According to r2SCAN+rVV10, the reaction SiH2(g) → SiH2* (addition to dangling bonds; the Si atom bridges the two sites) at two neighbouring atoms of a step's edge (bare Si and bare Si) on H-covered Si(001)-(2×1) with unrebonded SB step edges, apart from the reacting sites (lateral cell area of 4.73 nm²) has a Si-Si distance at the transition state (a bond that the reaction forms, shorter of two) of 2.30 Å, a Si-Si distance at the transition state (a bond that the reaction forms, longer of two) of 3.70 Å and a lower-bound estimate of the transition structure's imaginary frequency of 106 cm^-1.